Calculated properties

the aqueous cleavage of the Si-O bond of Si(OH)3-OSiH3 (a cluster model of SiO2) by HF with acetic acid, 3 further explicit waters, etchant at 1 mol/L, its parts already together, associative path by LC-ωPBE-D3(BJ)/SMD//B3LYP-D4 (remark: this method missed its lab check; a structure keeps a stray imaginary mode) → Gibbs energy of the second intermediate relative to the separated reactants (adduct, 25 °C) 18.3 kJ/mol